First-principles data

Within r2SCAN+rVV10, AgBr8Ga2In [P-3] is found to have a mn* parallel to the (001) plane of 0.42 m₀ and an electron effective mass along [001] of 0.45 m₀.

Within r2SCAN+rVV10, Cs2AuBr4 [P4/mmm] is found to have a principal component of the electric field gradient at the cesium site of -3.10 ×10²¹ V/m², an electric field gradient asymmetry η at the cesium nucleus of 0.54, a magnitude of CQ(Cs) of 0.257 MHz, a frequency of the uppermost Cs NQR line of 0.053 MHz, a principal component of the electric field gradient at the bromine site of 36.8 ×10²¹ V/m² and an electric field gradient asymmetry η at the bromine nucleus of 0.18.